| formula | symmetry | system | functional | remark | result |
|---|---|---|---|---|---|
| cubic GeSiO3 | Pm-3m | on the lattice of GeTiO3 | HSEsol | - | onset of strong absorption (10 per μm) 4.285 eV; reflectance at 589 nm 17.82 %; refractive index at 589 nm 2.461; extinction coefficient at 589 nm 0.000; refractive index at 193 nm 2.842; extinction coefficient at 193 nm 2.204 |
| monoclinic ordered Hg0.8Zn0.2Se0.2Te0.8 | Cm | - | Stillinger-Weber (force field) | - | shear modulus (Hill average) 16.21 GPa; Young's modulus (Hill average) 43.56 GPa; Poisson's ratio (Hill average) 0.343; longitudinal speed of sound in a polycrystal 2.968 km/s; transverse speed of sound in a polycrystal 1.450 km/s; elastic Debye temperature 153.7 K |
| hexagonal Hf2CSb | P6_3/mmc | - | r²SCAN | - | formation energy -0.9 eV/atom |
| rhombohedral NaFeAs2O6 | R3 | - | r²SCAN | not the ground state | calculated band gap 1.3 eV |